We ran LAK on r2SCAN geometries on an O atom (neighbours Zn at 1.99 Å (which has 4 O), Zn at 2.00 Å (4 O), Ga at 2.06 Å (5 O), In at 2.25 Å (5 O); 2.3 Å from the defect) at an O vacancy (charge +2; the missing O was bonded to 1 In, 1 Ga and 2 Zn; nearest metals Zn at 1.8 Å, Zn at 1.8 Å, Ga at 2.7 Å, In at 3.0 Å and Zn at 3.0 Å) in amorphous InGaZnO4 (cooled at 3 K/ps) (remark: such values missed their lab check; a learned potential made the glass; includes a lasting rearrangement of the glass; the sign means little, as η is near 1) and found that its electric quadrupole coupling constant C_Q of the O-17 nucleus is 2.66 MHz and its electric-field-gradient (EFG) asymmetry η is 0.88.
When an O atom (bonded to 3 In and 1 Ga; 3.02 Å from the defect) at interstitial H (charge -1; as a hydroxyl; nearest metals Zn at 2.5 Å, In at 2.5 Å, In at 2.5 Å, In at 2.7 Å and Zn at 2.9 Å) in amorphous 4:2:3 indium-gallium-zinc oxide is calculated with HSE06 on r2SCAN geometries (remark: such values missed their lab check; a learned potential made the glass; it may ionize in a larger cell; metals trap two of the electrons, and in HSE06 such forms are almost never as stable as charge +1), the electric quadrupole coupling constant C_Q of the O-17 nucleus is 2.30 MHz.